Calculated properties

| Compound | Space group | Theory | Remark | Formation energy [eV/atom] |
|---|---|---|---|---|
| NbPt₈ | I4/mmm, no. 139 | GGA-PBEsol | - | -0.40 |
| TaVO₅ | Pmc2₁, no. 26 | GGA-PBEsol | - | -2.55 |
| FeAlSi₂ | Cmcm, no. 63 | HSE | doubtful: it includes the strain energy of another functional's geometry | -0.01 |
| GeSi5 | Fmm2 | GGA-PBEsol | - | 0.11 |